Computed values

Formula; Symmetry; Case; Method; Remark; Result; measured
RhPTe; Pbca; -; DFT (r2SCAN); -; "average Rh vibrational frequency ωav 190 1/cm; average P vibrational frequency ωav 328 1/cm; average Te vibrational frequency ωav 151 1/cm"; -
BaAs2O6; P-31m; absolute temperature 600 K; DFT (r2SCAN); -; "lattice heat conductivity 5.4 W m-1 K-1; lattice thermal conductivity without isotope scattering 5.4 W m-1 K-1; lattice thermal conductivity κL for 100 nm grains 4.5 W m-1 K-1; phonon thermal diffusivity Dph 2.0 mm²/s; volumetric heat capacity at constant volume 2.77 MJ/(m³ K); heat-capacity-weighted anharmonic phonon linewidth as a percentage of frequency 2.4"; -
ordered Cd0.25Zn0.75O; Pmn21; -; r2SCAN + SOC; The undoped crystal's own electrons and holes change the coefficient by 10 μV/K or more up to 10¹⁹ per cm³ at 900 K, and the second set's often at heavier doping and lower temperature too. Those values, of which some even have their sign reversed, hang on the gap, and on giving electrons and holes the same relaxation time. r2SCAN usually makes a gap too narrow. HSE06 gives these bands a gap of 1.98 eV; "thermoelectric power of the undoped crystal at 600 K -542 uV/K; thermoelectric power of the undoped crystal at 900 K -355 uV/K"; -
BiRuO4; Cmcm; -; r2SCAN and PBEsol+U; -; static εr 74.3; -
EuMoO4F; P21/c; -; r2SCAN and HSE06; -; static εr 10.5; -
Rb2RuO4 (rubidium ruthenate); Pnma; -; r2SCAN and HSE06; has imaginary modes; static εr 9.5; -
tetragonal arsenic(V) oxide; -; -; DFT (r2SCAN); -; "E_above_hull 0.0 meV atom⁻¹; atomisation energy per atom 4.06 eV per atom; mass per unit volume 4.44 g/cm³"; "As2O5 (P212121): cohesive energy = 4.0329 eV per atom (0 K); As2O5 (amorphous): density = 4.32 g/cm³ (298 K)"
quadruple perovskite DyCu3Fe4O12; Im-3; -; r2SCAN+U; 4f levels left out; "E_above_hull 24 meV atom⁻¹; mass per unit volume 6.40 g/cm³; total magnetic moment μ_tot excluding 4f electrons 0.00 μB per formula unit"; -
Cu2SiSeS2; Imm2; -; HSE06 + SOC; -; "thermoelectric power of the undoped crystal at 600 K -416 uV/K; thermoelectric power of the undoped crystal at 900 K -326 uV/K"; -
CaCl2·2H2O; Pbcn; -; r2SCAN+rVV10; -; "average Ca vibrational frequency ωav 193 1/cm; average O vibrational frequency ωav 362 1/cm; average H vibrational frequency ωav 1622 1/cm; average Cl vibrational frequency ωav 145 1/cm"; -
Hf2TeS6; C2/m; holes; r2SCAN + SOC; The undoped crystal's own electrons and holes change the coefficient by 10 μV/K or more up to 10¹⁸ per cm³ at 900 K, and the second set's often at heavier doping and lower temperature too. Those values hang on the gap, and on giving electrons and holes the same relaxation time. r2SCAN usually makes a gap too narrow. HSE06 gives these bands a gap of 1.75 eV; "peak τ-scaled power factor σS²/τ at 300 K 14 ×10¹⁰ W/(m K² s); peak τ-scaled power factor σS²/τ at 600 K 26 ×10¹⁰ W/(m K² s); peak τ-scaled power factor σS²/τ at 900 K 33 ×10¹⁰ W/(m K² s)"; -
Ba2AuN2; C2/c; -; DFT (r2SCAN); -; "average Ba vibrational frequency ωav 87 1/cm; average Au vibrational frequency ωav 45 1/cm; average N vibrational frequency ωav 449 1/cm"; -
Y2TeSe2; Immm; -; r2SCAN+rVV10; -; "vibrational Helmholtz free energy at 50 K 23 meV atom⁻¹; vibrational Helmholtz free energy at 100 K 17 meV atom⁻¹; vibrational Helmholtz free energy at 200 K -8 meV atom⁻¹; vibrational Helmholtz free energy at 298 K -44 meV atom⁻¹; vibrational Helmholtz free energy at 600 K -200 meV atom⁻¹; vibrational Helmholtz free energy at 1000 K -465 meV atom⁻¹"; -
ZnInAlO4; Cmcm; -; DFT (r2SCAN); -; heat of formation -2.25 eV per atom; -
MgZnS2; R3m; holes; HSE06 + SOC; -; peak τ-scaled power factor σS²/τ at 300 K under the constraint abs(S) ≥ 100 μV K⁻¹ 17 ×10¹⁰ W/(m K² s); -
BiSiTe3; P-31m; at 300 K; r2SCAN+rVV10; -; "median heat-carrier MFP 57 nm; median group velocity of heat-carrying phonons 1.4 km s⁻¹; median phonon scattering time for heat-carrying modes 30 ps"; -